Calculated properties

r2SCAN+rVV10 predicts that CaIn₂Sb₂ (space group No. 194) has a plasma frequency of 0.84 eV, a rms Fermi velocity of 5.07 ×10⁵ m/s, a resistivity times mean free path of 364 ×10⁻¹⁶ Ω m², a lowest plasma frequency of 0.68 eV, a highest plasma frequency of 1.09 eV and a resistivity times mean free path along best axis of 246 ×10⁻¹⁶ Ω m². r2SCAN+rVV10 predicts that Li₂SiTe₃ (space group No. 36) has a nearest neighbours (Si–Te) of 2.46 Å and a nearest neighbours (Li–Te) of 2.73 Å.